Ge5C3 in I-42m | PET-OMAD-S+D3(BJ) (machine-learned potential) | c44: 131.9 GPa | max. Γ phonon freq. (computed cell): 689.7 cm^-1 | isotropic Poisson ratio (VRH): 0.212 | Vickers hardness (empirical model): 15.35 GPa | longitudinal wave velocity of the polycrystalline aggregate: 6.824 km s⁻¹ | polycrystalline transverse sound velocity: 4.125 km s⁻¹